Pb3SSe2(010) surface in C2/c, 19.2 Å film by DFT (LDA) → ionization energy 4.72 eV
copper(II) hexafluorozirconate(001) surface in C2/m, 8.3 Å film by DFT (r2SCAN) → ionization energy 8.56 eV
CaPS3 in R-3, sheet, 2 layers by r2SCAN+D4 → ionization energy 7.11 eV
TlCuSe in P4/nmm, sheet, 2 layers by DFT (LDA) → ionization energy 3.36 eV
MgTiN2(11-20) surface in R-3m, 4.5 Å film by hybrid DFT (HSE06) → ionization energy 4.35 eV
Ga2BP3 in Cm, (010) surface, 10.9 Å film by HISS → ionization energy 5.94 eV
AcOH(10-10) surface in R-3m, 7.2 Å film by DFT (r2SCAN) → ionization energy 4.51 eV
CaZnSbH(11-20) surface in R3m, 8.6 Å film by DFT (r2SCAN) → ionization energy 4.44 eV
ordered PbS0.75Se0.25(100) surface in P21/m, 7.9 Å film by MS2 → ionization energy 4.70 eV
KTcO3(001) surface in P21/m, 19.6 Å film by BEEF-vdW → ionization energy 3.92 eV
ordered W0.5Mo0.5S2 in Cm, nanosheet, 2 layers by rev-vdW-DF2 (remark: doubtful) → ionization energy 5.64 eV
SrInP(100) surface in P4/nmm, 4.3 Å film by TM → ionization energy 3.53 eV